- BiSeI (C2/m, no. 12): rVV10 conduction-band effective mass 0.18 mₑ
- Sr2AuO2Br (R-3m): DFT (r2SCAN) conduction-band effective mass 0.63 mₑ
- ordered Hg₀.₂₅Zn₀.₇₅Te (Pmm2, no. 25): DFT (r2SCAN) conduction-band effective mass 0.08 mₑ
- ordered Sn₀.₂₅Ge₀.₂₅Si₀.₅O₂ (Cmm2, no. 35): mTASK conduction-band effective mass 0.35 mₑ